At the r2SCAN level, LaPdGa2Si (I4mm) shows a c-axis resistivity–mean free path product of 20.29 10⁻¹⁶ Ω m². At the LDA level, Sc2AsTe (P63/mmc) (biaxially strained by -1% in the (0001) plane) shows an atomic volume of 21 A^3/atom.